DFT results

additional N atom in a-W4N, mean over cells, most stable site half filled in equilibrium with ideal N2 gas; r2SCAN (remark: not checked against measurements; the glass itself settled at a site, which makes this unsure; a learned potential made the glass); gas pressure at 25 °C as log₁₀(p/bar): -36.3; gas pressure at 100 °C as log₁₀(p/bar): -27.1; gas pressure at 400 °C as log₁₀(p/bar): -10.9